DFT results

crystal, space group, system, theory, remark, result
Ca4ZnO5, I4/mmm, -, PBE, -, ρ 3.807 g cm⁻³; mean nearest-neighbour (NN) spacing 2.266 Å; lattice parameter a 3.375 Å; c-axis length 23.42 Å; mean bond length between the Ca site and its 6 nearest neighbours 2.386 Å
cubic BaZrO3, -, +2% (110) biaxial strain, PBE, -, strain energy 10.71 meV per atom; half-trace of the in-plane stress tensor (compression negative) 5.443 GPa
ordered W0.5Mo1.5N, Imm2, +1.6% (100) biaxial strain, r2SCAN+rVV10, -, computed Eg 0.00 eV
GeTi3O8, P312, -, r²SCAN, "doubtful: the cells may differ in a second way, such as a distortion that only some of them made, so their differences needn't come from the stated change", average volume per atom 22.8 Å³ per atom
YMn2GeC, Cmcm, ferromagnetic (100) planes stacked antiferromagnetically, optB86b-vdW, -, average DOS within approximately ±0.4 eV of the Fermi level 0.822 states/eV per atom; maximum local spin moment 1.344 μB
TaSiC2, P3m1, -, PBEsol, -, E_form 0.05 eV atom⁻¹
Ag2PtO2, R-3m, -, LAK, -, average DOS within approximately ±0.2 eV of the Fermi level 0.274 states/eV per atom
SrPbO3, Pm-3m, -, MACE-MPA-0 (machine-learned potential), without LO-TO splitting, highest-frequency Γ mode without LO–TO splitting 609 1/cm
InBNSb, P3m1, +0.75% (11-20) biaxial strain, PET-MAD-S 1.6 (machine-learned potential), -, average volume per atom 17.6 Å³ per atom
NbSe2, P63/mmc, -, LDA, -, average DOS within approximately ±0.2 eV of the Fermi level 0.927 states/eV per atom
CdSnS2, P4/nmm, at 2 GPa, r2SCAN+rVV10, -, ρ 5.461 g cm⁻³; mean nearest-neighbour (NN) spacing 2.663 Å; mean bond length between the Cd site and its 4 nearest neighbours 2.599 Å
Ga2AlAs3, I-4m2, +3% uniaxial strain parallel to [110], GFN1-xTB (tight binding), -, average volume per atom 23.5 Å³ per atom